Y5Cu2Al (I4/mcm) was studied in DFT-r2SCAN, where its modulus of elasticity in shear equals 14.3 GPa, its elastic modulus (E) equals 39.7 GPa, its Poisson's ratio equals 0.38, its mass density equals 4.98 g cm⁻³, its bulk modulus of elasticity equals 56.6 GPa and its universal anisotropy equals 0.73.